Computed values

Si4C [Imm2], Ga-on-Si substitution (site 2 of 5), substitution level 1/40 by PET-OMAD-S (machine-learned potential) -> energy of substitution 0.58 eV
intermetallic UIrGa5 [P4/mmm], Si-on-Ga substitution (12-fold site), substitution level 1/20 by r2SCAN+D3(BJ) -> energy of substitution 0.07 eV
HgGa2Te2Se2 [P1] by PET-OMAD-S (machine-learned potential) -> bulk modulus 31 GPa
barium strontium thallium sulfide BaSrTl4S4 [P2/m] by BEEF-vdW -> bulk modulus 12 GPa
RhNi3Si2 [Pmc21], (010) surface, 6.9 Å film by r2SCAN -> surface formation energy 2.27 J/m2
yttrium aluminum selenide Y3AlSe2, (001)-oriented slab, around 13 Å in thickness, indices relative to the ordered structure's axes, outermost Y exchanged for La by HSE12s -> electronic density of states near the Fermi level (within about 0.2 eV) 0.150 states/eV per atom
scandium nickel platinum selenide Sc4NiPt3Se14 [R-3m] by PBEsol -> excess enthalpy over a mechanical mixture of Fd-3m Sc2Ni2Se7 and Fd-3m Sc2Pt2Se7 4.155 meV/atom
SrRuSi3 [I4mm], neutral Si vacancy (4-fold site), 25-atom cell, from the pure elements by r2SCAN -> ΔEf 1.99 eV
intermetallic TiNi4Cu3 [I4/mmm] by EAM (force field) -> bulk modulus 134 GPa
Sb2S3, neutral Sb vacancy defect (site 2 of 2) in a sheet, periodic cell with 30 atoms by LDA -> work function Φ 5.46 eV
In2Ga2TeS3 [Fmm2] by MACE-MPA-0 (machine-learned potential) (remark: doubtful: the cell and its end members may not have kept one structure) -> excess enthalpy over a mechanical mixture of I4/mcm InGaTe2 and I4/mcm InGaS2 15.27 meV/atom
hexagonal YGaO3 [P63cm], Se-on-Ga substitution, substitution level 1/6 by vdW-DF-cx (remark: doubtful: differences from other cells or methods may come from unequal k-meshes, smearings or other settings) -> maximum atom-resolved spin moment 0.518 Bohr magnetons